Simulation summary

half-Heusler NbIrGe was studied in Meep, on r²SCAN with the gap of HSE06, where its wire-grid extinction ratio (ER) at λ = 365 nm equals 53.8 dB and its wire-grid transmittance T at λ = 365 nm equals 57 %.

CdAl2SnSb4 (I-4, no. 82) (gap: own, wavelength: 365, period: 100, width: 30, height: 150) was studied in Meep, on r²SCAN+rVV10, where its wire-grid extinction ratio (ER) at λ = 365 nm equals 56.2 dB and its wire-grid transmittance T at λ = 365 nm equals 59 %.

Within Meep, on r²SCAN, ScTiRuIr (F-43m, no. 216) is found to have a wire-grid extinction ratio (ER) at λ = 365 nm of 44.2 dB and a wire-grid transmittance T at λ = 365 nm of 62 %.

Sc3HfRh4SbTe3 (P-42m, no. 111) was studied in Meep, on r²SCAN with the gap of HSE06, where its wire-grid extinction ratio (ER) at λ = 365 nm equals 41.9 dB and its wire-grid transmittance T at λ = 365 nm equals 62 %.

Within Meep, on r²SCAN, Re3ON (P-3m1) is found to have a wire-grid extinction ratio (ER) at λ = 365 nm of 54.9 dB and a wire-grid transmittance T at λ = 365 nm of 59 %.

Within an index that was given by hand, TaW2Si6 (I4/mmm, no. 139) (gap: HSE06, wavelength: 365, period: 100, width: 30, height: 150) (remark: with an index that was given by hand) is found to have a wire-grid extinction ratio (ER) at λ = 365 nm of 55.5 dB, a wire-grid transmittance T at λ = 365 nm of 58 %, a thin-film refractive index (n) at λ = 365 nm of 4.05 and an extinction coefficient κ of the film at a wavelength of 365 nm of 2.31.

Within Meep, on r²SCAN, ordered Ta0.5Nb0.5Ni2Zn (P4/mmm, no. 123) is found to have a wire-grid extinction ratio (ER) at λ = 365 nm of 43.3 dB and a wire-grid transmittance T at λ = 365 nm of 62 %.

Y3ZrO (Pm-3m, no. 221) was studied in Meep, on r²SCAN, where its wire-grid extinction ratio (ER) at λ = 365 nm equals 19.5 dB and its wire-grid transmittance T at λ = 365 nm equals 63 %.

Within Meep, on r²SCAN, Sc3Os3Ge2B (Pnma, no. 62) is found to have a wire-grid extinction ratio (ER) at λ = 365 nm of 30.6 dB and a wire-grid transmittance T at λ = 365 nm of 65 %.

Within Meep, on r²SCAN with the gap of HSE06, ordered ScZr0.8Ti0.2CoNiAs2 (R3m, no. 160) (gap: HSE06, wavelength: 365, period: 100, width: 27, height: 150) is found to have a wire-grid extinction ratio (ER) at λ = 365 nm of 56.8 dB and a wire-grid transmittance T at λ = 365 nm of 65 %.

Within Meep, on r²SCAN with the gap of G0W0 from r²SCAN, Tl2Sc2Te3Se (R-3m) (gap: G0W0, wavelength: 365, period: 100, width: 30, height: 150) is found to have a wire-grid extinction ratio (ER) at λ = 365 nm of 24.0 dB and a wire-grid transmittance T at λ = 365 nm of 66 %.

SnPTe3 (R-3, no. 148) was studied in Meep, on r²SCAN with the gap of HSE06, where its wire-grid extinction ratio (ER) at λ = 365 nm equals 41.3 dB and its wire-grid transmittance T at λ = 365 nm equals 63 %.

Within an index that was given by hand, WMoSi4 (P4/mmm) (gap: HSE06, wavelength: 365, period: 100, width: 30, height: 150) (remark: with an index that was given by hand) is found to have a wire-grid extinction ratio (ER) at λ = 365 nm of 53.4 dB, a wire-grid transmittance T at λ = 365 nm of 58 %, a thin-film refractive index (n) at λ = 365 nm of 4.00 and an extinction coefficient κ of the film at a wavelength of 365 nm of 2.75.

Within Meep, on r²SCAN, NaCaLa6Al12Th8Si12O20 (R-3m, no. 166) is found to have a wire-grid extinction ratio (ER) at λ = 365 nm of 33.3 dB and a wire-grid transmittance T at λ = 365 nm of 64 %.

HfTiO (Cmmm) was studied in Meep, on r²SCAN, where its wire-grid extinction ratio (ER) at λ = 365 nm equals 24.9 dB and its wire-grid transmittance T at λ = 365 nm equals 65 %.

Within Meep, on r²SCAN with the gap of VASP's r²SCAN, Co4RuBe20Al4Si (R3m, no. 160) (gap: own, wavelength: 365, period: 100, width: 30, height: 150) is found to have a wire-grid extinction ratio (ER) at λ = 365 nm of 53.2 dB and a wire-grid transmittance T at λ = 365 nm of 59 %.

CsCl-type ScRu was studied in Meep, on r²SCAN, where its wire-grid extinction ratio (ER) at λ = 365 nm equals 42.0 dB and its wire-grid transmittance T at λ = 365 nm equals 61 %.

Hg3TeSe2 (Cc, no. 9) was studied in Meep, on r²SCAN+rVV10, where its wire-grid extinction ratio (ER) at λ = 365 nm equals 15.2 dB and its wire-grid transmittance T at λ = 365 nm equals 69 %.

Within Meep, on r²SCAN, W2MoReC4 (Amm2) is found to have a wire-grid extinction ratio (ER) at λ = 365 nm of 65.4 dB and a wire-grid transmittance T at λ = 365 nm of 58 %.

Within Meep, on r²SCAN, InGaAl2Bi3As (Cm) is found to have a wire-grid extinction ratio (ER) at λ = 365 nm of 63.8 dB and a wire-grid transmittance T at λ = 365 nm of 58 %.

CaLaAl4Si4 (P-3m1) was studied in Meep, on r²SCAN, where its wire-grid extinction ratio (ER) at λ = 365 nm equals 45.8 dB and its wire-grid transmittance T at λ = 365 nm equals 61 %.

Within Meep, on r²SCAN, SrGe3Si4 (Cm, no. 8) is found to have a wire-grid extinction ratio (ER) at λ = 365 nm of 43.7 dB and a wire-grid transmittance T at λ = 365 nm of 63 %.

TiW8Bi (P4/nmm, no. 129) was studied in Meep, on r²SCAN, where its wire-grid extinction ratio (ER) at λ = 365 nm equals 39.3 dB and its wire-grid transmittance T at λ = 365 nm equals 64 %.

2H-molybdenum ditelluride was studied in Meep, on r²SCAN+rVV10 with the gap of HSE06, where its wire-grid extinction ratio (ER) at λ = 365 nm equals 35.7 dB and its wire-grid transmittance T at λ = 365 nm equals 62 %.

Within Meep, on r²SCAN, Re3H (P-3m1, no. 164) is found to have a wire-grid extinction ratio (ER) at λ = 365 nm of 47.7 dB and a wire-grid transmittance T at λ = 365 nm of 59 %.

Hf4Ru7As6 (Im-3m, no. 229) was studied in Meep, on r²SCAN, where its wire-grid extinction ratio (ER) at λ = 365 nm equals 45.0 dB and its wire-grid transmittance T at λ = 365 nm equals 61 %.

Ta2FeNi4 (C2/m, no. 12) was studied in Meep, on r²SCAN, where its wire-grid extinction ratio (ER) at λ = 365 nm equals 40.2 dB and its wire-grid transmittance T at λ = 365 nm equals 64 %.

Ti2Pt2AlSb (I-42d, no. 122) (gap: HSE06, wavelength: 365, period: 100, width: 30, height: 150) was studied in Meep, on PBEsol with the gap of HSE06, where its wire-grid extinction ratio (ER) at λ = 365 nm equals 36.3 dB and its wire-grid transmittance T at λ = 365 nm equals 65 %.

Within Meep, on r²SCAN+rVV10 with the gap of HSE06, Li8Ag4BiSb3 (P-43m, no. 215) is found to have a wire-grid extinction ratio (ER) at λ = 365 nm of 57.3 dB and a wire-grid transmittance T at λ = 365 nm of 56 %.

Within Meep, on r²SCAN with the gap of HSE06, TiIrBi (F-43m, no. 216) is found to have a wire-grid extinction ratio (ER) at λ = 365 nm of 33.1 dB and a wire-grid transmittance T at λ = 365 nm of 64 %.

NaLaAl4Si4 (P4/mmm, no. 123) was studied in Meep, on r²SCAN, where its wire-grid extinction ratio (ER) at λ = 365 nm equals 40.6 dB and its wire-grid transmittance T at λ = 365 nm equals 64 %.

Hf5Ge3C (P63/mcm, no. 193) (gap: HSE06, wavelength: 365, period: 100, width: 30, height: 150) was studied in an index that was given by hand (remark: with an index that was given by hand), where its wire-grid extinction ratio (ER) at λ = 365 nm equals 38.4 dB, its wire-grid transmittance T at λ = 365 nm equals 63 %, its thin-film refractive index (n) at λ = 365 nm equals 3.27 and its extinction coefficient κ of the film at a wavelength of 365 nm equals 2.51.